{"formula": "electron-induced dipolar dissociation of gaseous SiCl(OH)₂ into Cl⁻ and Si(OH)₂⁺", "xc": "r2SCAN-D4//ωB97X-D3(BJ)", "remark": "not checked against measurements", "thermodynamic threshold energy at 0 K [eV]": 8.27}
{"formula": "the gas-phase dissociative electron attachment e⁻ + Al(SiH3)Cl → AlCl + SiH3⁻", "xc": "PBE0-D3(BJ)//ωB97X-D3(BJ)", "remark": "not checked against measurements", "thermodynamic threshold energy at 0 K [eV]": -0.15}
{"formula": "electron-induced ion-pair dissociation of gaseous Mo(CO)₃(PF₃) into CO⁺ and Mo(CO)₂(PF₃)⁻", "xc": "ωB97M-V//ωB97X-D3(BJ)", "remark": "not checked against measurements", "thermodynamic threshold energy at 0 K [eV]": 14.40}
{"formula": "gas-phase dissociative electron attachment e⁻ + SnF4(NHMe2) → SnF4⁻ + HNMe2", "xc": "B2GP-PLYP-D3(BJ)//ωB97X-D3(BJ)", "remark": "not checked against measurements", "thermodynamic threshold energy at 0 K [eV]": -0.97}
{"formula": "the gas-phase dissociative electron attachment e⁻ + ScCl2(NHMe) → ScCl2 + NHMe⁻", "xc": "r2SCAN-D4//ωB97X-D3(BJ)", "remark": "not checked against measurements", "thermodynamic threshold energy at 0 K [eV]": 3.78}
{"formula": "H⁻ production by DEA to gas-phase CF₃OH with CF₃O as the neutral fragment", "case": "parent molecule: trifluoromethanol", "xc": "B2GP-PLYP-D3(BJ)//ωB97X-D3(BJ)", "remark": "not checked against measurements", "thermodynamic threshold energy at 0 K [eV]": 4.45}
{"formula": "SnClBr⁺ formation from gas-phase SnCl₂Br (e⁻ + SnCl₂Br → SnClBr⁺ + Cl + 2e⁻)", "xc": "CCSD(T)//ωB97X-D3(BJ)", "remark": "not checked against measurements", "thermodynamic threshold energy at 0 K [eV]": 11.57}
{"formula": "the gas-phase dissociative ionization e⁻ + PCl2(OtBu) → PCl2⁺ + OtBu + 2 e⁻", "xc": "ωB97M-V//ωB97X-D3(BJ)", "remark": "not checked against measurements", "thermodynamic threshold energy at 0 K [eV]": 12.22}